Computed values

Formula  Space group  Theory  Theoretical band gap [eV]
cubic PtCuGaMg  F-43m  HSE06  0.00
orthorhombic Ti5Ir6Cu  Immm  HSE06  0.00